| compound | system | method | remark | result |
|---|---|---|---|---|
| aqueous cleavage of the In-O bond of In(OH)2(H2O)-OGa(OH)2(H2O) (a cluster model of an oxide of In, Ga, Zn or Sn, such as IGZO or ITO) by H2O2 (keeping its O-O bond) | 3 additional explicit water molecules, 1 M etchant, pathway in which the metal first binds the incoming group | LC-ωPBE-D3(BJ)/SMD//B3LYP-D4 | this method missed its lab check; includes the metal's uptake of water; the metal may hold too few waters; forms with a further bridge, which can be much lower, were left out | Gibbs free energy of the reactant complex relative to the separated reactants at 25 °C -40.5 kJ mol⁻¹; ΔG(separated reactants → In-O cleavage TS3) at 25 °C 3.6 kJ mol⁻¹ |
| wet-etch scission of the Si-O linkage of the low-k or silane-monolayer model cluster Si(C(CH3)3)(OH)2-OSiH3 by HF2⁻ | extra explicit waters: 3, etchant: 1 M, mechanism: associative | PBE0-D3(BJ)/SMD//B3LYP-D4 | this method missed its lab check | Gibbs free energy of the reactant complex relative to the separated reactants at 25 °C 12.0 kJ mol⁻¹; G(TS1) − G(separated reactants) for Si–F formation at 25 °C 77.8 kJ mol⁻¹; free energy of the adduct intermediate relative to the isolated reactants at 25 °C 63.6 kJ mol⁻¹; Gibbs free energy of TS2 (Si–O bond cleavage with H transfer) relative to the separated reactants at 25 °C 67.6 kJ mol⁻¹; Gibbs energy ΔG of the post-reactive complex relative to the reactants at infinite separation (25 °C) 6.1 kJ mol⁻¹ |
| attack of aqueous F⁻, accompanied by NH4⁺, on SiGe (modeled by the Si(OH)3-GeH3 cluster) with rupture of the Si–Ge bond | associative reaction path, 1 M etchant as a preformed complex, 3 added explicit waters | PBE0-D3(BJ)/SMD//B3LYP-D4 | this method missed its lab check | Gibbs free energy of the reactant complex relative to the separated reactants at 25 °C 11.2 kJ mol⁻¹; G(TS1) − G(separated reactants) for Si–F formation at 25 °C 36.0 kJ mol⁻¹; Gibbs free energy of the first intermediate (adduct) relative to the separated reactants at 25 °C 27.5 kJ mol⁻¹; G_rel(TS2) at 25 °C (Si–Ge bond rupture, isolated reactants = 0) 38.2 kJ mol⁻¹; relative Gibbs energy ΔG of INT2 (bond cleaved, incoming group bound to the central atom, 25 °C, separated reactants as zero) 9.0 kJ mol⁻¹; G_rel of the 3rd TS (H transfer, T = 25 °C, zero at separated reactants) 16.1 kJ mol⁻¹ |
| aqueous H2O2 + NH3 oxidation of the Si–H bond of Si(OH)3-H | 3 more explicit waters, c(etchant) = 1 mol/L, etchant preassembled, oxidation in multiple steps | r2SCAN-D4/SMD//B3LYP-D4 | this method missed its lab check | Gibbs free energy of the reactant complex relative to the separated reactants at 25 °C 0.5 kJ mol⁻¹; G(TS1) − G(separated reactants) for Si–O formation at 25 °C 39.8 kJ mol⁻¹; free energy of the adduct intermediate relative to the isolated reactants at 25 °C 23.4 kJ mol⁻¹; relative Gibbs energy of TS2 at 25 °C (forming H-O, breaking Si-H and O-O, transferring H, separated reactants = 0) 32.0 kJ mol⁻¹; Gibbs energy ΔG of the post-reactive complex relative to the reactants at infinite separation (25 °C) -429.0 kJ mol⁻¹ |
| Hf–N bond-breaking reaction of HfF3-NHHf(OH)3 (a cluster representing an oxidized hafnium nitride surface) with F⁻ in water | 3 additional explicit water molecules, 1 M etchant, pathway in which the metal first binds the incoming group | ωB97M-V/C-PCM//B3LYP-D4 | this method missed its lab check; includes the metal's uptake of water; the metal may hold too few waters; forms with a further bridge, which can be much lower, were left out | Gibbs free energy of the reactant complex relative to the separated reactants at 25 °C -217.3 kJ mol⁻¹; G(TS1) − G(separated reactants) for Hf–F formation at 25 °C -202.6 kJ mol⁻¹; free energy at 25 °C of the intermediate with the bond unbroken and a new non-aqua ligand on the metal centre, relative to the isolated reactants -309.5 kJ mol⁻¹; G_rel(TS2) at 25 °C (Hf–N bond rupture, isolated reactants = 0) -194.5 kJ mol⁻¹; Gibbs energy ΔG of the post-reactive complex relative to the reactants at infinite separation (25 °C) -314.1 kJ mol⁻¹ |
| the aqueous oxidation of the Ge-Si bond of Ge(SiH3)2(OH)-SiH3 (a cluster model of SiGe) by H2O2 with F⁻ | 3 further explicit waters, etchant at 1 mol/L, its parts already together, multistep oxidation | r2SCAN-D4/SMD//B3LYP-D4 | this method missed its lab check | Gibbs free energy of the reactant complex relative to the separated reactants at 25 °C 4.4 kJ mol⁻¹; G(TS1) − G(separated reactants) for Si–F formation at 25 °C 44.7 kJ mol⁻¹; relative Gibbs free energy of Int1 (bond unbroken, 25 °C, separated reactants = 0) 13.6 kJ mol⁻¹; Gibbs free energy of the second intermediate (bond cleaved, nothing in its place) relative to the separated reactants at 25 °C 23.0 kJ mol⁻¹; ΔG_IM3 relative to the separated reactants, broken bond left unreplaced, 25 °C 12.7 kJ mol⁻¹; Gibbs free energy of the fourth transition state (Si-F bond cleavage) relative to the separated reactants at 25 °C 55.0 kJ mol⁻¹ |
| the aqueous cleavage of the Zr-O bond of Zr(OH)3-OZr(OH)3 (a cluster model of ZrO2) by OH⁻ | 2 further explicit waters, etchant at 1 mol/L, hydrolysis | ωB97M-V/SMD//B3LYP-D4 | this method missed its lab check; includes the metal's uptake of water; the metal may hold too few waters; forms with a further bridge, which can be much lower, were left out | Gibbs free energy of the reactant complex relative to the separated reactants at 25 °C -99.9 kJ mol⁻¹; Gibbs free energy of activation for Zr–O bond cleavage at 25 °C relative to the separated reactants -52.3 kJ mol⁻¹; Gibbs energy ΔG of the post-reactive complex relative to the reactants at infinite separation (25 °C) -62.8 kJ mol⁻¹ |
| oxidation of the Si–Si bond in the silicon cluster model SiF3–SiH(SiH3)2 by aqueous peracetic acid | 3 more waters included explicitly, 1 mol dm⁻³ etchant, oxidation proceeds stepwise | ωB97M-V/SMD//B3LYP-D4 | this method missed its lab check | Gibbs free energy of the reactant complex relative to the separated reactants at 25 °C 23.3 kJ mol⁻¹; Gibbs free energy difference ΔG at 25 °C of transition state 1 (Si-O formation accompanied by H transfer) with respect to the sum of the isolated reactants 30.8 kJ mol⁻¹; free energy of the adduct intermediate relative to the isolated reactants at 25 °C 22.7 kJ mol⁻¹; Gibbs free energy of TS2 relative to separated reactants (formation of 2 Si–O bonds, Si–Si and O–O cleavage, 25 °C) 48.9 kJ mol⁻¹; Gibbs energy ΔG of the post-reactive complex relative to the reactants at infinite separation (25 °C) -506.7 kJ mol⁻¹ |
| acid hydrolysis of the Si–Ge bond in the SiGe cluster model SiH2(OH)-GeH3 by aqueous H3O⁺ | 3 more waters included explicitly, 1 mol dm⁻³ etchant, proceeds directly with no adduct | r2SCAN-D4/SMD//B3LYP-D4 | this method missed its lab check; probably too high, as the hydronium must stay beside the bond | Gibbs free energy of the reactant complex relative to the separated reactants at 25 °C 27.0 kJ mol⁻¹; G_rel(TS1) for Si-O formation, Si-Ge scission and H transfer (T = 25 °C, separated reactants = 0) 126.3 kJ mol⁻¹; G(intermediate) − G(separated reactants) at 25 °C (bond broken, new group on the center) 103.8 kJ mol⁻¹; Gibbs energy ΔG of the post-reactive complex relative to the reactants at infinite separation (25 °C) -48.3 kJ mol⁻¹ |
| the aqueous cleavage of the Si-O bond of Si(OSiH3)2(OH)-OH (a cluster model of SiO2) by H2F3⁻ | 3 further explicit waters, etchant at 1 mol/L, associative path | LC-ωPBE-D3(BJ)/SMD//B3LYP-D4 | this method missed its lab check | Gibbs free energy of the reactant complex relative to the separated reactants at 25 °C 18.0 kJ mol⁻¹; Gibbs free energy difference ΔG at 25 °C of transition state 1 (Si-F formation accompanied by H transfer) with respect to the sum of the isolated reactants 57.4 kJ mol⁻¹; free energy of the adduct intermediate relative to the isolated reactants at 25 °C 31.6 kJ mol⁻¹; G_rel(TS2) at 25 °C (Si–O bond rupture, isolated reactants = 0) 38.7 kJ mol⁻¹; Gibbs energy ΔG of the post-reactive complex relative to the reactants at infinite separation (25 °C) 13.4 kJ mol⁻¹ |
| aqueous SiH2(GeH3)-OH + HF reaction (Si–O cleavage, SiGe cluster model) | extra explicit waters: 3, etchant: 1 M, mechanism: associative | DLPNO-CCSD(T)/CBS//B3LYP-D4 plus ωB97M-V/SMD solvation | this method missed its lab check | Gibbs free energy of the reactant complex relative to the separated reactants at 25 °C 24.9 kJ mol⁻¹; Gibbs free energy of the first intermediate (adduct) relative to the separated reactants at 25 °C 71.2 kJ mol⁻¹; second-intermediate free energy referenced to the free reactants (adduct, 25 °C) 11.6 kJ mol⁻¹; Gibbs energy ΔG of the post-reactive complex relative to the reactants at infinite separation (25 °C) 11.8 kJ mol⁻¹ |
| breaking of the Si–O bond of Si(CH3)2–O by the HF2⁻ ion in aqueous solution, in the Si(CH3)2O(SiH2O)2 ring representing a low-k organosilicate | extra explicit waters: 3, etchant: 1 M, mechanism: associative | r2SCAN-D4/SMD//B3LYP-D4 | this method missed its lab check | Gibbs free energy of the reactant complex relative to the separated reactants at 25 °C 27.3 kJ mol⁻¹; G(TS1) − G(separated reactants) for Si–F formation at 25 °C 87.7 kJ mol⁻¹; free energy of the adduct intermediate relative to the isolated reactants at 25 °C 61.3 kJ mol⁻¹; Gibbs free energy of TS2 (Si–O bond cleavage with H transfer) relative to the separated reactants at 25 °C 64.9 kJ mol⁻¹; Gibbs energy ΔG of the post-reactive complex relative to the reactants at infinite separation (25 °C) 7.7 kJ mol⁻¹ |